- MgPb3O4 in P4mm: rev-vdW-DF2 directional harmonic mean hole mass ⟨1/mh*⟩⁻¹ 2.010 m0
- GaP in R-3m, at 4 GPa: DFT (LDA) lowest zone-centre optic mode frequency (negative when imaginary) 68.02 cm^-1
- W4S5Se3 in P3m1, -1% biaxial strain in the (0001) plane: GFN1-xTB (tight binding) calculated VBM–CBM gap 0.80 eV
- LaEuAl8 in Cmmm: PET-OMat-S (machine-learned potential) bulk modulus K 64 GPa
- PdS2 in Pa-3, keeping the PdSe2 lattice: rVV10 average nearest-neighbor distance ⟨dNN⟩ 2.288 Å, average distance from the S site to its 4 nearest neighbors 2.548 Å
- Cu5Co3 in P-6m2: DFT (PBE) ΔHf 0.42 eV atom⁻¹
- SnPbSi6 in R3m, (0001) plane strained biaxially by -1.5%: PET-MAD-S 1.6 (machine-learned potential) total energy per atom referenced to zero strain 5.343 meV per atom, average in-plane normal stress (+ tensile, − compressive) -2.388 GPa
- SrFe2HfO6 in R32: DFT (PBE) (remark: not the ground state) volume per atom 11.1 Å³ per atom
- BiGa2N3 in P3m1: PET-OMat-S (machine-learned potential) (remark: without LO-TO splitting) top zone-centre optical mode 608 cm^-1
- YSc2N3 in Cmcm: DFT (PBEsol) volume per atom 12.3 Å³ per atom
- ordered CdSe0.25Te0.75 in Cm: DFT (r2SCAN) electron effective mass 0.09 m0
- CoPtAgAl in P4mm: DFT (PBE) density of electronic states g(E) within roughly 0.2 eV on either side of the Fermi level 0.902 states/eV per atom, ⟨vF⟩ 2.747 10⁵ m/s, spin polarisation in the vicinity of the Fermi level -55.33 %, G_Hill 31.38 GPa, VRH Young's modulus 87.20 GPa, C11 218.5 GPa
- AlCu2InO4 in P-3m1, keeping the ScCu2InO4 lattice: hybrid DFT (HSE06) calculated minimum direct band gap 3.052 eV
- 4H-SiC, (0001) plane strained biaxially by +1.6%: DFT (PBE) (0001) out-of-plane strain -0.290 %
- CrMoO6 in P4/mmm: DFT (PBE) density of electronic states g(E) within roughly 0.2 eV on either side of the Fermi level 0.482 states/eV per atom, spin polarisation in the vicinity of the Fermi level -29.53 %, highest spin magnetic moment among all atomic sites 0.138 Bohr magnetons
- CrTiCN in Cm, (001) plane strained biaxially by +1%: DFT (PBEsol) unit cell dimension a 5.112 Å, lattice parameter b 3.020 Å, c lattice constant 5.024 Å, calculated density 5.745 g/cm³, average nearest-neighbor distance ⟨dNN⟩ 2.063 Å, shortest bond length from Cr to its first coordination sphere 2.035 Å